We ran r2SCAN on YBi2ScO6 (R3) and found that its electron effective mass mn* (density of states) is 1.7 m_e, its electron effective density of states (Nc) at 300 K is 5.3e+19 cm⁻³, its spacing of the two lowest CBs is 0.70 eV, its effective mass of holes is 4.8 m_e, its density-of-states mass md* for holes is 5.6 m_e and its effective density of states in the valence band at 300 K is 3.3e+20 cm⁻³. When C₈H₂₀AuF₆N₄P (C2/m, #12) is calculated with r2SCAN+rVV10, the electron effective mass mn* (density of states) is 5.0 m_e, the electron effective density of states (Nc) at 300 K is 2.8e+20 cm⁻³, the spacing of the two lowest CBs is 1.46 eV, the effective mass of holes is 5.2 m_e, the density-of-states mass md* for holes is 5.4 m_e and the effective density of states in the valence band at 300 K is 3.2e+20 cm⁻³. We ran r2SCAN+rVV10 on C₃₆H₃₈N₄O₂ (C2, #5) and found that its electron effective mass mn* (density of states) is 3.7 m_e, its electron effective density of states (Nc) at 300 K is 1.8e+20 cm⁻³, its spacing of the two lowest CBs is 0.01 eV, its effective mass of holes is 27 m_e, its density-of-states mass md* for holes is 12 m_e and its effective density of states in the valence band at 300 K is 1e+21 cm⁻³. When C₇H₉Cl₄Hg₂NO (P1̄, #2) is calculated with r2SCAN+rVV10, the electron effective mass mn* (density of states) is 1.3 m_e, the electron effective density of states (Nc) at 300 K is 3.7e+19 cm⁻³, the spacing of the two lowest CBs is 0.30 eV, the effective mass of holes is 12 m_e, the density-of-states mass md* for holes is 9.9 m_e and the effective density of states in the valence band at 300 K is 7.8e+20 cm⁻³. We ran r2SCAN+U on K₃CrF₆ (Fm3̄m, #225) and found that its electron effective mass mn* (density of states) is 6.0 m_e, its electron effective density of states (Nc) at 300 K is 3.7e+20 cm⁻³, its energy separation to the next conduction band of the same spin is 0.03 eV, its exchange splitting between the conduction band minima of the two spin channels is 0.69 eV, its effective mass of holes is 23 m_e and its density-of-states mass md* for holes is 27 m_e. When LaGaZrO₅ (C2/c, #15) is calculated with r2SCAN, the electron effective mass mn* (density of states) is 0.63 m_e, the electron effective density of states (Nc) at 300 K is 1.3e+19 cm⁻³, the spacing of the two lowest CBs is 0.21 eV, the effective mass of holes is 2.6 m_e, the density-of-states mass md* for holes is 5.3 m_e and the effective density of states in the valence band at 300 K is 3.1e+20 cm⁻³. We ran r2SCAN on BaTiGe₂O₇ (C2, #5) and found that its electron effective mass mn* (density of states) is 13 m_e, its electron effective density of states (Nc) at 300 K is 1.2e+21 cm⁻³, its spacing of the two lowest CBs is 0.31 eV, its effective mass of holes is 2.4 m_e, its density-of-states mass md* for holes is 3.4 m_e and its effective density of states in the valence band at 300 K is 1.6e+20 cm⁻³. When Ca₃GeBr₂ (Immm, #71) is calculated with r2SCAN+rVV10, the electron effective mass mn* (density of states) is 0.45 m_e, the electron effective density of states (Nc) at 300 K is 7.5e+18 cm⁻³, the spacing of the two lowest CBs is 0.72 eV, the effective mass of holes is 0.44 m_e, the density-of-states mass md* for holes is 0.75 m_e and the effective density of states in the valence band at 300 K is 1.6e+19 cm⁻³.